r2SCAN predicts that L12 Mg3In (space group Pm-3m) has a ratio of the second-greatest to the greatest of the three principal plasma energies of 1, a share of sunlight that a flat surface absorbs of 16 %, a transmittance of daylight through a film 10 nm thick of 19 %, a plasmonic quality −ε1/ε2 at 633 nm of 1.76, a reflectance at 633 nm of 84 % and a contrast of the reflectance between polarisations at 633 nm of 0 points.
r2SCAN gives Sc₆Sb₂SeBr₆ (space group P3̄1m) a ratio of the second-greatest to the greatest of the three principal plasma energies of 1, a share of sunlight that a flat surface absorbs of 66 %, a transmittance of daylight through a film 200 nm thick of 7 %, a plasmonic quality −ε1/ε2 at 555 nm of 0.00, a reflectance at 555 nm of 18 % and a contrast of the reflectance between polarisations at 555 nm of 13 points.